First-principles data

Formula; System; Method; Remark; ZPE-uncorrected reaction energy (electronic energies only) [eV]; Gibbs reaction energy at 200 °C, all gases at 1 bar each [eV]; Gibbs reaction energy at 300 °C, all gases at 1 bar each [eV]; Gibbs reaction energy at 400 °C, all gases at 1 bar each [eV]
reaction 2 NiCp2(g) + 3 Al(CH3)3(g) + 13/2 H2(g) → Ni2Al3(s) + 4 CpH(g) + 9 CH4(g); -; optB88-vdW//rev-vdW-DF2; this method missed its lab check, putting depositions too far uphill; -10.54; -9.67; -9.71; -9.69
reaction CoCp2(g) + CH3CH(CH3)OH(g) → Co(s) + 2 CpH(g) + CH3C(CH3)O(g); -; optB88-vdW//rev-vdW-DF2; this method missed its lab check, putting depositions too far uphill; 0.29; -0.64; -0.81; -0.98
reaction Ru(acac)3(g) + 15/2 O2(g) → Ru(s) + 6 CO2(g) + 9 CO(g) + 21/2 H2(g); acac: acetylacetonate; RPBE//rev-vdW-DF2; this method missed its lab check, putting depositions too far uphill; -18.80; -32.35; -34.66; -36.99
reaction MoO2(acac)2(g) + 11 N2H4(g) → Mo(s) + 4 HCN(g) + 6 CO(g) + 18 NH3(g); acac: acetylacetonate; optB88-vdW//rev-vdW-DF2; this method missed its lab check, putting depositions too far uphill; -2.17; -15.27; -17.71; -20.14
reaction Cu(dmap)2(g) + 3 AlH(CH3)2(g) → CuAl(s) + 2 Al(CH3)3(g) + 2 Hdmap(g) + 1/2 H2(g); Hdmap: 1-dimethylamino-2-propanol, dmap: 1-dimethylamino-2-propoxide; RPBE//rev-vdW-DF2; this method missed its lab check, putting depositions too far uphill; -3.49; -3.54; -3.60; -3.65
reaction 5 Ti(N(CH3)2)4(g) + 3/2 Si3H8(g) → Ti5Si3(s) + 20 CH3NCH2(g) + 13 H2(g) + 3/2 SiH4(g); -; optB88-vdW//rev-vdW-DF2; this method missed its lab check, putting depositions too far uphill; 27.10; 5.42; 1.64; -2.17
the reaction 1/2 [Cu(Me-amd)]2(g) + 1/2 B2H6(g) → Cu(s) + BH2N(C(CH3)(NCH3))(CH3)(g) + 1/2 H2(g); Me-amd: N,N'-dimethylacetamidinate; RPBE//rev-vdW-DF2; this method missed its lab check, putting depositions too far uphill; -1.00; -1.44; -1.52; -1.60
reaction NiCp(NO)(g) + 1/2 (CH3)3CNH2(g) → Ni(s) + 9/4 C2H4(g) + 3/2 HCN(g) + CO(g); -; RPBE//rev-vdW-DF2; this method missed its lab check, putting depositions too far uphill; 1.72; -1.16; -1.70; -2.23
reaction [CuI]3(g) → 3 CuI(s); -; r2SCAN+rVV10//rev-vdW-DF2; this method missed its lab check, putting depositions too far uphill; -2.12; -1.21; -1.03; -0.86
reaction Rh(hfac)(CO)2(g) + 5/2 O2(g) → Rh(s) + 5/2 CF2O(g) + 2 CO2(g) + 5/2 CO(g) + HF(g); hfac: hexafluoroacetylacetonate; r2SCAN+rVV10//rev-vdW-DF2; this method missed its lab check, putting depositions too far uphill; -8.00; -11.54; -12.22; -12.90
reaction W((CH3)3CN)2(N(CH3)2)2(g) + 2 NH3(g) → W(s) + 3 HN(CH3)2(g) + 3 CH3NCH2(g); -; optB88-vdW//rev-vdW-DF2; this method missed its lab check, putting depositions too far uphill; 5.10; 2.43; 1.93; 1.44
reaction Zr(N(CH3)2)4(g) + 3 [Al(CH3)2Cl]2(g) → ZrAl3(s) + 3 Al(CH3)Cl2(g) + 4 CH3NCH2(g) + 2 H2(g) + 9 CH3(g); -; r2SCAN+rVV10//rev-vdW-DF2; this method missed its lab check, putting depositions too far uphill; 24.49; 13.25; 11.25; 9.27
reaction Ti(N(CH3)2)3Cp(g) + 1/3 Si3H8(g) → TiSi(s) + 3 CH3NCH2(g) + 5/2 C2H4(g) + 1/3 H2(g); -; optB88-vdW//rev-vdW-DF2; this method missed its lab check, putting depositions too far uphill; 4.23; 0.66; -0.04; -0.72
reaction Zr(N(CH3)2)3Cp(g) + 2 SiHCl3(g) + 3 H2(g) → ZrSi2(s) + 3 CH3NCH2(g) + 5/2 C2H4(g) + 6 HCl(g); -; optB88-vdW//rev-vdW-DF2; this method missed its lab check, putting depositions too far uphill; 8.98; 4.66; 3.80; 2.95
reaction TiF4(g) + 4 SiH3CH3(g) → TiSi2(s) + 2 SiF2(g) + 4 H2(g) + 4 CH4(g); -; optB88-vdW//rev-vdW-DF2; this method missed its lab check, putting depositions too far uphill; 0.94; -1.73; -2.27; -2.82
the reaction NbH3Cp2(g) + 4 SiH3Cl(g) → NbSi2(s) + 2 CpH(g) + 2 SiH2Cl2(g) + 9/2 H2(g); -; rev-vdW-DF2; this method missed its lab check, putting depositions too far uphill; -0.99; -3.03; -3.44; -3.85